[dielectric-dependent range-separated hybrid r2SCAN] substitutional Fe on the Zr site in freestanding 1T-ZrSe₂ monolayer: thermodynamically stable charge state with the Fermi level at mid-gap = -1 e, q_max (stable charge states) = 0.00 e, lowest stable charge state = -2 e
[harmonic transition-state theory on optB88-vdW//rev-vdW-DF2] reaction Al(CH3CH(CH2)CH3)3Cl* + ZrCl3* → Al(CH3CH(CH2)CH3)2Cl* + Zr(CH3CH(CH2)CH3)Cl3* on Al-terminated D023-ZrAl3(110) (remark: the same calculation in rev-vdW-DF2 missed its lab check on barriers): log10 of the forward rate constant in site⁻¹ s⁻¹ at 200 °C and unit coverages = 4.7, log10 of the forward rate constant in site⁻¹ s⁻¹ at 300 °C and unit coverages = 6.0, log10 of the forward rate constant in site⁻¹ s⁻¹ at 400 °C and unit coverages = 6.9, log10 of the reverse reaction rate per site in s⁻¹ at unit coverages and 300 °C = 0.4
[r2SCAN molecular dynamics] rearranged form of fluorinated monoclinic HfO2(-111), with F, then modified (O replaced by 2 F: 0.8 per nm²), recoil ejection of HfF3 from the surface, T = 0 K, supercell area 1.31 nm², outward normal recoil of the whole HfF₃ species, with its Hf atom 1.07 Å deeper than the topmost atom and 3 Hf–F bonds to the surface (remark: not checked against measurements): estimated outward kinetic energy of the ejected HfF₃ after a recoil of 13.1 eV = 3.75 eV
[DFT (PBEsol)] polar orthorhombic (Pca21) HfO2 with Sc on 6.25% of the cation sites and P on 6.25% of the cation sites, stress-free, one quasi-random Hf28Sc2P2O64 cell, single domain, axis 1 the long one and 3 along the polarization as counted from fluorite (remark: not checked against measurements): elastic stiffness C11 = 283 GPa, elastic stiffness C22 = 333 GPa, elastic stiffness C33 = 352 GPa, elastic stiffness C23 = 124 GPa, elastic stiffness C13 = 98 GPa, elastic stiffness C12 = 111 GPa
[rev-vdW-DF2//r2SCAN+rVV10] Si₀.₅Ge₀.₅(100)-(2×1), with one Cl on each dimer atom, etch step Cl(g) → Cl (on the site's own Si), with the surface's Ge-Si parted (the first reaction of Cl• near the Si-Si back bond of (*Ge)(*Si)SiCl2; once the site has reacted with 1 Cl2), 1.22 nm² surface cell (remark: not checked against measurements; includes the strain of a crowded layer; one random arrangement of the alloy; without the halogen atom's spin-orbit coupling): adsorption energy E_ads prior to reaction, with negative values for exothermic adsorption = -0.49 eV, energy change from the separated reactants to the product = -2.26 eV
[HSE06 ΔSCF on r2SCAN+rVV10 geometries] hydroxylated monoclinic ZrO₂(1̄11) surface (4.5 bridging OH/nm²), N atom (in C4H12HfN2; bonded to 2 C and Hf, and to Zr of the surface) of the adsorbed product of the step O-H* + O-Hf(NMe2)3* → (O)2Hf(NMe2)2* + HNMe2 (earlier: Hf(NMe2)4 binds at O-H and loses NMe2 as HNMe2), adsorption density 0.75 nm⁻² (remark: not checked against measurements; the product may have lower forms): ΔEB(N 1s) vs. N bonded to 2 C and 1 Hf in Hf(NMe2)4(g) = -0.33 eV
[PBE0-D3(BJ) on r2SCAN+rVV10 geometries] amorphous MgAl2O4, one Kr atom, at one cell's bottleneck, centred 0.8 Å from the nearest atom of the undisturbed glass, closest contact Kr to Al 2.43 Å (remark: not checked against measurements; a learned potential made the glass; bonds of the glass change; a lower path may be missing): Ea for permeation (highest transition state on the easiest route through the glass vs. the free gas) = 5.61 eV, activation energy for diffusion, from the most stable site to the top of the easiest path through the glass = 3.01 eV
[rev-vdW-DF2//r2SCAN+rVV10] SiMe3Cl adsorbed on AlN(10-10), with one F on each top Al and one H on each top N, associative (non-dissociative) adsorption at 1.08 nm⁻² (remark: not checked against measurements): energy of adsorption, negative when adsorption is favorable = -0.50 eV